[GAM] ZrPdIn2 (P4/mmm), substitutional Ga on the In site, 1/16 substitution: density of states within about 0.4 eV of the Fermi energy = 0.465 states/eV per atom
[hybrid DFT (HSE06)] Hf5In3, (110) surface slab, approximately 11 Å thick, {100} in cubic notation, with tin replacing the outermost indium: density of states within about 0.2 eV of the Fermi energy = 0.656 states/eV per atom
[TASK] MnRu5 (P2/m): magnetic moment = 0.29 μ_B/atom
[hybrid DFT (HSE06)] Au8Al (I4/mmm): volume per atom = 17.2 Å³ per atom
[DFT (PBEsol)] majindeite (Mg2Mo3O8), substitutional Si on the O site (next to 2 Mg and 2 Mo), 1/16 substitution (remark: doubtful: the cells may differ in a second way, such as a distortion that only some of them made, so their differences needn't come from the stated change): density of states within about 0.4 eV of the Fermi energy = 0.214 states/eV per atom
[LDA+U] calcium pyrovanadate (C2/m) (remark: doubtful): hole effective mass (harmonic mean over directions) = 2.990 m_e
[hybrid DFT (HSE06)] (110)-oriented V2NbTa2C5 surface (I4/mmm), 6.5 Å slab (remark: doubtful: it includes the strain energy of another functional's geometry): surface energy per unit area = 1.42 J m⁻²
[DFT (r2SCAN)] (11-20)-oriented PtNi2Cu3 surface (P3m1), 6.5 Å slab: magnetic moment = 0.32 μ_B/atom
[DFT (r2SCAN)] ZrIrAs (Imm2), neutral Zr-on-As antisite, 24-atom cell, from the pure elements: E_f = 1.07 eV
[DFT (r2SCAN)] Rh4Pt5 (I4/mmm): a = 8.231 Å, c = 3.876 Å, mass per unit volume = 17.54 g/cm^3, average nearest-neighbor distance ⟨d_NN⟩ = 2.723 Å, shortest interatomic contact = 2.717 Å
[HISS+SOC] (110)-oriented Rb2Pt3S4 surface (Fmmm), 11.0 Å slab: vacuum work function = 4.27 eV
[DFT (PBEsol)] Ge6SnSe8, neutral Se-site vacancy (next to 2 Ge and 1 Sn) in a sheet, calculated in a cell of 30 atoms: E_vac − E_CBM = 4.49 eV
[DFT (r2SCAN)] BeCd3S4 (I-42m), substitutional Br on the S site, with 5% bromine: a = 5.678 Å, c = 11.19 Å, ⟨d_NN⟩ at the dopant site = 2.532 Å, ΔV_atom/V_atom = 2.246 %
[HSE03] (010)-oriented Hf2S3 surface (C2/m), 21.2 Å slab: computed band-gap energy = 0.00 eV
[hybrid DFT (HSE06)] weberite-type Ag2Te2O7, substitutional vanadium on the Te site (site 2 of 2), 1/8 substitution: density of states within about 0.4 eV of the Fermi energy = 0.153 states/eV per atom
[r2SCAN+D3(BJ)] (001)-oriented yttrium orthoscandate surface (Pnma), 8.1 Å slab: valence band maximum below the vacuum level = 6.08 eV
[DFT (r2SCAN)] KCaAs (P4/nmm): volume per atom = 33.4 Å³ per atom
[DFT (PBEsol)] monoclinic aluminium niobate, substitutional As on the Al site, 1/6 substitution: a = 12.23 Å, unit-cell parameter b = 3.807 Å, c = 6.497 Å, average bond length at the dopant site (6 nearest neighbors) = 2.110 Å, ΔV_atom/V_atom = 2.527 %
[DFT (r2SCAN)] Ag2TlAlS4 (I-4), substitutional Pb on the Ag site (site 1 of 2), 1/8 substitution: computed widest gap in the density of states around E_F = 0.755 eV, computed occupied-unoccupied gap = 0.000 eV
[N12] Ba2Au6ZnGa (R-3m): density of states within about 0.2 eV of the Fermi energy = 0.418 states/eV per atom
[hybrid DFT (HSE06)] Cs2NiAs2 (C2/c), substitutional P on the As site, 1/12 substitution: computed widest gap in the density of states around E_F = 1.589 eV, computed occupied-unoccupied gap = 1.589 eV
[hybrid DFT (HSE06)] (100)-oriented Pt5Cu4 surface (I4/mmm), 12.1 Å slab: vacuum work function = 5.00 eV
[hybrid DFT (HSE06)] (010)-oriented ordered Cd0.25Zn0.75S0.75Se0.25 surface (Cm), 9.8 Å slab: E_vac − E_CBM = 3.46 eV
[HSE06+D3(BJ)] CuAs2Se (P3m1), sheet, 1 layer (remark: doubtful): vacuum work function = 4.42 eV
[hybrid DFT (HSE06)] (110)-oriented double perovskite CaHe2ZrF6 surface, 12.1 Å slab: computed band-gap energy = 7.98 eV
[OFR2] ScGa2Al3N6 (P3m1), substitutional S on the N site (site 4 of 6), 1/18 substitution (remark: doubtful: it includes the strain energy of another functional's geometry): substitutional energy = 2.70 eV
[DFT (LDA)] RhPt2, (001) surface slab, about 12 Å thick, with palladium in place of the outermost platinum: density of states within about 0.2 eV of the Fermi energy = 1.816 states/eV per atom
[HISS+SOC] NbTe4 (P4/mcc): computed band-gap energy = 0.00 eV; vs measured: band gap 0 eV (metallic, no gap)
[vdW-DF] (10-11)-oriented Ir4Ni surface (R-3m), 7.0 Å slab: density of states within about 0.2 eV of the Fermi energy = 1.472 states/eV per atom
[rVV10] ZrPt2S3Se3 (P3m1): density of states within about 0.4 eV of the Fermi energy = 0.131 states/eV per atom
[PET-OMat-S (machine-learned potential)] Y2S2Se (Immm), substitutional Cl on the S site, 1/14 substitution: substitutional energy = -0.22 eV
[DFT (r2SCAN)] lanthanum(III) tungstate (C2/c), substitutional Pb on the W site (4-fold site), 1/6 substitution: net spin magnetization integrated over the cell = 2 μ_B, largest local spin magnetic moment μ_spin = 0.531 μ_B